DFT results

vdW-DF-cx gives trigonal ordered W₀.₇₅Mo₀.₂₅S₀.₇₅Se₁.₂₅ [P3m1, No. 156] a hole mass (harmonic mean over directions) of 1.021 m_e.
PET-MAD-S 1.6 (machine-learned potential) predicts that Pb3HfNb2O9 [Cmmm] (+2% biaxial strain in the (100) plane) has an energy relative to the unstrained cell of 9.862 meV/atom and a mean in-plane stress, positive in tension of 5.584 GPa.
PBEsol+U gives orthorhombic Ti₂LuKO₆ [Amm2, No. 38] a hole mass (harmonic mean over directions) of 1.411 m_e.
PBE+D2 predicts that a free-standing 2D crystal of InS (indium monosulfide) (+1.6% in-plane uniaxial strain perpendicular to the shortest lattice vector) has an electron affinity of 4.73 eV.
MACE-MPA-0+D3(BJ) (machine-learned potential) predicts that orthorhombic Ta₂O₅ (tantala) [Pmm2, No. 25] (remark: doubtful) has a formation energy of -3.00 eV per atom. In the lab, Ta2O5 (phase not stated) shows a formation enthalpy of -489 kcal/mol (298 K).
r²SCAN+rVV10 gives orthorhombic TaTiSiGe [Pmmm, No. 47] a density of states within about 0.2 eV of the Fermi level of 0.452 states/eV per atom.
r2SCAN gives wurtz-stannite SnCdLi₂S₄ (+3.6% biaxial strain parallel to (001), zero out-of-plane strain) a lowest optical phonon at the zone centre (negative if imaginary) of 46.38 cm⁻¹, a mean electronic relative permittivity of 4.467 and a long-wavelength refractive index (mean over directions) of 2.114.
MACE-MPA-0+D3(BJ) (machine-learned potential) gives monoclinic ordered Ge₀.₅Si₀.₅O₂ [P2₁, No. 4] (uniaxial [100] strain of +1%) a volume of 15.7 Å³ per atom.
LDA gives orthorhombic GeSc₂Se₂Te₂ [Imm2, No. 44] (-3% biaxial strain parallel to (001), zero out-of-plane strain) a calculated band gap of 0.00 eV.
PBEsol predicts that a free-standing 2D crystal of CuCl₂ (cupric chloride) (under an in-plane biaxial strain of +2%) has a density of states within about 0.2 eV of the Fermi level of 1.052 states/eV per atom and a largest spin moment on one atom of 0.000 μB.
PBE gives PdRu3Si2 [P-3m1] (at 3 GPa) a volume of 13.3 Å³ per atom.
SevenNet-0 (machine-learned potential) predicts that cinnabar CdTe [P3121] (on the lattice of HgTe) (remark: doubtful) has a bulk modulus of 36 GPa. Experiment gives unstrained CdTe (zincblende, F-43m) a bulk modulus of 42.5 GPa (ultrasonic).
r²SCAN+rVV10 gives tetragonal PbO (lead monoxide) [P4/nmm, No. 129] (lattice fixed to that of SnO) a lowest optical phonon at the zone centre (negative if imaginary) of 98.44 cm⁻¹.
PBEsol gives hexagonal TiAgSc₂N₄ [P6̄m2, No. 187] (under biaxial strain of -1% in the (0001) plane) a volume of 12.6 Å³ per atom.
PBEsol predicts that tetragonal ScSi₂TaO₈ [I4̄m2, No. 119] (under biaxial strain of +0.75% in the (110) plane) has a strain normal to the (110) plane of -0.878 %.
PBEsol gives SnSi7 [Amm2] a volume of 21.7 Å³ per atom.
PBE gives orthorhombic TiSiO₄ (titanium orthosilicate) [Cmmm, No. 65] a calculated band gap of 1.07 eV.
PBE+U gives orthorhombic ZnCoLa₄O₈ [Cmmm, No. 65] a largest spin moment on one atom of 2.620 μB.
PBEsol gives tetragonal SnHfPb₂O₆ [P4/mmm, No. 123] (under an applied pressure of 16 GPa) a volume of 12.7 Å³ per atom.
PET-MAD-S 1.6 (machine-learned potential) predicts that orthorhombic Sn₂ZrCaSi₂ [Imm2, No. 44] (remark: doubtful: it relaxed to a cell whose proportions differ from the given one's by over 8%) has a volume of 23.3 Å³ per atom.
PBEsol gives trigonal Ge₂Ga₂Te₅ [P3̄m1, No. 164] a density of 6.554 g/cm³, a mean distance to the nearest neighbour of 2.806 Å, a lattice constant a of 4.066 Å, a lattice constant c of 16.33 Å and a mean distance from the Ga site to its 6 nearest neighbours of 2.877 Å.
r2SCAN predicts that PbMoS2Se2 [Cm] has a density of states within about 0.2 eV of the Fermi level of 0.390 states/eV per atom.
PBEsol gives monoclinic MoK₄CO₆ [C2, No. 5] a largest spin moment on one atom of 0.806 μB.
PET-MAD-S 1.6 (machine-learned potential) predicts that WAlN2 [P3m1] has an elastic constant C44 of 101.7 GPa.